{"formula": "tetragonal Pt4Fe3Si", "sg": "I4/mmm, No. 139", "xc": "HSE06", "formation energy [eV per atom]": -0.58}
{"formula": "orthorhombic YGeNO2", "sg": "Imma, No. 74", "xc": "HSE06", "remark": "doubtful: it includes the strain energy of another functional's geometry", "formation energy [eV per atom]": -1.91}
{"formula": "YNiAu4", "sg": "F-43m", "xc": "HSE06", "formation energy [eV per atom]": -0.25}
{"formula": "trigonal ordered MnSe0.5Te0.5", "sg": "P3m1, No. 156", "xc": "PBEsol", "remark": "not the ground state; doubtful: two programs disagree under PBEsol", "formation energy [eV per atom]": 0.01}
{"formula": "Au4MnS4", "sg": "I-42m", "xc": "r2SCAN", "formation energy [eV per atom]": -0.02}
{"formula": "orthorhombic SrGeSe2", "sg": "Pmc2_1, No. 26", "xc": "r2SCAN", "formation energy [eV per atom]": -1.28}
{"formula": "triclinic Al4InAsPSb3", "sg": "P1, No. 1", "case": "P1 order with 80% unlike pairs", "xc": "r2SCAN", "formation energy [eV per atom]": -0.36}
{"formula": "Au5Ag4Bi", "sg": "P3m1", "xc": "BEEF-vdW", "formation energy [eV per atom]": 0.11}
{"formula": "monoclinic Ta2ScLuO8", "sg": "P2, No. 3", "xc": "TPSS", "remark": "doubtful: it includes the strain energy of another functional's geometry", "formation energy [eV per atom]": -3.24}
{"formula": "trigonal Be7CdS5Se3", "sg": "P3m1, No. 156", "xc": "r2SCAN", "formation energy [eV per atom]": -1.00}
{"formula": "tetragonal NiCuZr4", "sg": "I422, No. 97", "xc": "HSE06", "formation energy [eV per atom]": -0.15}
{"formula": "monoclinic Ga5N3As2", "sg": "C2, No. 5", "xc": "r2SCAN+D3(BJ)-ATM+SOC", "formation energy [eV per atom]": -0.37}